Calculated properties

| formula | symmetry | method | theoretical lowest direct bandgap [eV] |
|---|---|---|---|
| Y2InGaO6 | P-6m2 | HSEsol | 4.139 |
| In2Ga2P3As | Pmm2 | HSE06@PBE | 1.332 |